Simulation summary

Calculations on Ca3ZnAl3Sn2 in P-62m with DFT (r2SCAN) yield an electronic DOS in a window of about ±0.2 eV centered on the Fermi energy of 0.350 states/eV per atom. With DFT (r2SCAN), we obtain for a (0001) film of TaNb2Co9 (about 12 Å thick (on the ordered crystal's own axes), with Al for the outermost Co) an electronic DOS in a window of about ±0.2 eV centered on the Fermi energy of 0.579 states/eV per atom, a spin polarization ratio near the Fermi energy of -31.84 % and a largest local magnetic moment (spin contribution) of 0.648 μB.